DFT results

Formula, Case, Theory, Remark, Result
a-InGaO (In:Ga = 3:1), "O atom (neighbours In at 2.11 Å (which has 4 O), In at 2.19 Å (6 O), In at 2.27 Å (6 O), In at 2.45 Å (5 O); 2.59 Å from the defect) at an O vacancy (charge +2; the missing O was bonded to 3 In; nearest metals In at 2.3 Å, In at 2.5 Å, In at 2.6 Å, In at 2.6 Å and Ga at 3.5 Å), 1 eV smearing, energy calibration from the experimental ZnO peak position", r²SCAN with a full core hole, such values missed their lab check; a learned potential made the glass, onset of the O K-edge absorption (where the cross-section reaches 0.25 Mb) 530.75 eV; centroid of the O K-edge absorption (over 528 to 548 eV) 537.72 eV; peak energy of the O K-edge absorption (1st of 4 peaks) 533.3 eV; peak energy of the O K-edge absorption (2nd of 4 peaks) 535.5 eV; peak energy of the O K-edge absorption (3rd of 4 peaks) 537.2 eV; peak energy of the O K-edge absorption (4th of 4 peaks) 538.9 eV
gaseous RuO(OH), name: hydroxooxoruthenium, ωB97M-V//ωB97X-D3(BJ), a ground state's spin is unsure, Ru 5s share of the extra electron's orbital in the relaxed anion 49 %; Ru 4d share of the extra electron's orbital in the relaxed anion 35 %; O 2p share of the extra electron's orbital in the relaxed anion 14 %; root-mean-square radius of the extra electron's orbital in the relaxed anion 1.8 Å
low-density amorphous InGaZnO₄ (4.75 g/cm³), "Zn atom (neighbours O at 1.84, 1.87 and 2.00 Å; nearest metal Zn at 2.93 Å), quenched sample no. 8, free of defects", r²SCAN ΔSCF, not checked against measurements; a learned potential made the glass, core-level Zn 2p binding-energy shift (relative to its element's mean in the defect-free film) 0.48 eV
"HfO₂(1̄11) (monoclinic, hydroxylated, 2.3 terminal OH nm⁻² + 2.3 bridging OH nm⁻²)", "N atom (in C10H31N5Ta; bonded to H, 2 C and Ta; donating an H bond to O) of reacted Ta(NMe2)5 (turned into C10H31N5Ta (with H from the slab, on Hf and O)), 0.76 nm⁻² coverage", r²SCAN+rVV10, other products may be lower, bond length N-H 1.02 Å; bond length N-C 1.47 Å; bond length N-Ta 2.51 Å; hydrogen-bond length from H to its acceptor (donated to O) 2.28 Å; height above the adsorbate-free surface's top heavy atom 1.4 Å